DFT results

With Boltzmann equation in r²SCAN, we obtain for InAlO3 (P6_3/mmc) a share of the lattice thermal conductivity that is tunnelling between modes at 300 K by the Boltzmann equation in r2SCAN of 0.96 %, a ratio of the best direction's lattice thermal conductivity to the worst's at 300 K by the Boltzmann equation in r2SCAN of 1.15, a lattice thermal conductivity in r2SCAN at 300 K in the worst direction of 26.2 W/(m K), a mean width of the phonons, as a share of their frequency, at 300 K by the Boltzmann equation in r2SCAN of 1.04 % and a mean lattice thermal conductivity at 300 K by the Boltzmann equation in r2SCAN of 28.83 W/(m K).

With Boltzmann equation in r²SCAN, we obtain for spinel MgAl2S4 a share of the lattice thermal conductivity that is tunnelling between modes at 300 K by the Boltzmann equation in r2SCAN of 6.00 %, a ratio of the best direction's lattice thermal conductivity to the worst's at 300 K by the Boltzmann equation in r2SCAN of 1.00, a lattice thermal conductivity in its worst direction at 300 K by the Boltzmann equation in r2SCAN of 10.59 W/(m K), a mean width of the phonons, as a share of their frequency, at 300 K by the Boltzmann equation in r2SCAN of 1.40 % and a mean lattice thermal conductivity in r2SCAN at 300 K of 10.6 W/(m K).

Calculations on CaB2O4-I with Boltzmann equation in r²SCAN yield a share of the lattice thermal conductivity that is tunnelling between modes at 300 K by the Boltzmann equation in r2SCAN of 10.66 %, a ratio of the best direction's lattice thermal conductivity to the worst's at 300 K by the Boltzmann equation in r2SCAN of 3.79, a lattice thermal conductivity in r2SCAN at 300 K in the worst direction of 2.23 W/(m K), a mean width of the phonons, as a share of their frequency, at 300 K by the Boltzmann equation in r2SCAN of 3.35 % and a mean lattice thermal conductivity at 300 K by the Boltzmann equation in r2SCAN of 4.42 W/(m K).

With Boltzmann equation in r²SCAN, we obtain for CuGaSnSe4 (I-4) a share of the lattice thermal conductivity that is tunnelling between modes at 300 K by the Boltzmann equation in r2SCAN of 1.05 %, a ratio of the best direction's lattice thermal conductivity to the worst's at 300 K by the Boltzmann equation in r2SCAN of 1.23, a lattice thermal conductivity in its worst direction at 300 K by the Boltzmann equation in r2SCAN of 4.96 W/(m K), a mean width of the phonons, as a share of their frequency, at 300 K by the Boltzmann equation in r2SCAN of 1.36 % and a mean lattice thermal conductivity at 300 K by the Boltzmann equation in r2SCAN of 5.34 W/(m K).

Calculations on MgZr4O9 (C2/m) with Boltzmann equation in r²SCAN yield a share of the lattice thermal conductivity that is tunnelling between modes at 300 K by the Boltzmann equation in r2SCAN of 12.26 %, a mean width of the phonons, as a share of their frequency, at 300 K by the Boltzmann equation in r2SCAN of 2.53 %, a mean lattice thermal conductivity at 300 K by the Boltzmann equation in r2SCAN of 6.49 W/(m K) and a mean lattice thermal conductivity in r2SCAN at 300 K in grains of 20 nm of 3.46 W/(m K).

With Boltzmann equation in r²SCAN, we obtain for Ca3Lu4O9 (R3) a share of the lattice thermal conductivity that is tunnelling between modes at 300 K by the Boltzmann equation in r2SCAN of 13.71 %, a ratio of the lattice thermal conductivity in r2SCAN at 300 K in the best direction to that in the worst of 1.18, a lattice thermal conductivity in r2SCAN at 300 K in the worst direction of 3.18 W/(m K), a mean width of the phonons, as a share of their frequency, in r2SCAN at 300 K of 3.3 % and a mean lattice thermal conductivity at 300 K by the Boltzmann equation in r2SCAN of 3.37 W/(m K).

With Boltzmann equation in r²SCAN, we obtain for wurtz-stannite Cu2CdSiSe4 a share of the lattice thermal conductivity that is tunnelling between modes at 300 K by the Boltzmann equation in r2SCAN of 4.00 %, a ratio of the best direction's lattice thermal conductivity to the worst's at 300 K by the Boltzmann equation in r2SCAN of 1.47, a lattice thermal conductivity in its worst direction at 300 K by the Boltzmann equation in r2SCAN of 2.21 W/(m K), a mean width of the phonons, as a share of their frequency, at 300 K by the Boltzmann equation in r2SCAN of 3.40 % and a mean lattice thermal conductivity in r2SCAN at 300 K of 2.86 W/(m K).

With Boltzmann equation in r²SCAN+rVV10, we obtain for AgZnGaTe3 (Cm) a share of the lattice thermal conductivity that is tunnelling between modes at 300 K by the Boltzmann equation in r2SCAN of 2.00 %, a ratio of the best direction's lattice thermal conductivity to the worst's at 300 K by the Boltzmann equation in r2SCAN of 1.36, a lattice thermal conductivity in its worst direction at 300 K by the Boltzmann equation in r2SCAN of 2.55 W/(m K), a mean width of the phonons, as a share of their frequency, at 300 K by the Boltzmann equation in r2SCAN of 2.20 % and a mean lattice thermal conductivity in r2SCAN with dispersion forces at 300 K of 2.9 W/(m K).

With Boltzmann equation in r²SCAN+rVV10, we obtain for PdTeBr2 (P-1) a share of the lattice thermal conductivity that is tunnelling between modes at 300 K by the Boltzmann equation in r2SCAN of 5.00 %, a ratio of the best direction's lattice thermal conductivity to the worst's at 300 K by the Boltzmann equation in r2SCAN of 3.60, a lattice thermal conductivity in r2SCAN with dispersion forces at 300 K in the worst direction of 0.72 W/(m K), a mean width of the phonons, as a share of their frequency, in r2SCAN with dispersion forces at 300 K of 2.0 % and a mean lattice thermal conductivity at 300 K by the Boltzmann equation in r2SCAN of 1.62 W/(m K).

Calculations on Ac3BiO7 (Cmcm) with Boltzmann equation in r²SCAN yield a share of the lattice thermal conductivity that is tunnelling between modes at 300 K by the Boltzmann equation in r2SCAN of 14.39 %, a ratio of the lattice thermal conductivity in r2SCAN at 300 K in the best direction to that in the worst of 1.99, a lattice thermal conductivity in r2SCAN at 300 K in the worst direction of 1.87 W/(m K), a mean width of the phonons, as a share of their frequency, in r2SCAN at 300 K of 4.4 % and a mean lattice thermal conductivity at 300 K by the Boltzmann equation in r2SCAN of 2.76 W/(m K).

With Boltzmann equation in r²SCAN, we obtain for BaSi6N8 (Imm2) a share of the lattice thermal conductivity that is tunnelling between modes at 300 K by the Boltzmann equation in r2SCAN of 1.38 % and a mean width of the phonons, as a share of their frequency, at 300 K by the Boltzmann equation in r2SCAN of 0.50 %.

With Boltzmann equation in r²SCAN, we obtain for LiNbO3-type MgSnO3 a share of the lattice thermal conductivity that is tunnelling between modes at 300 K by the Boltzmann equation in r2SCAN of 1.00 %, a ratio of the best direction's lattice thermal conductivity to the worst's at 300 K by the Boltzmann equation in r2SCAN of 1.24, a lattice thermal conductivity in its worst direction at 300 K by the Boltzmann equation in r2SCAN of 16.54 W/(m K), a mean width of the phonons, as a share of their frequency, at 300 K by the Boltzmann equation in r2SCAN of 1.00 % and a mean lattice thermal conductivity in r2SCAN at 300 K of 17.86 W/(m K). Experiment gives MgSnO3 (phase not stated) a thermal conductivity of 0.0761 W/(cm K) (317.3 K, bulk density 5.18 g/cm3, water absorption 0.26%).